We ran r2SCAN+rVV10 on the (100) facet of FeNiGa6 (Pmn21) and found that its specific surface energy is 1.30 J/m².

We ran r2SCAN meta-GGA on the (010) facet of MgZnSi2N4 (Pc) (another cut) and found that its specific surface energy is 2.15 J/m².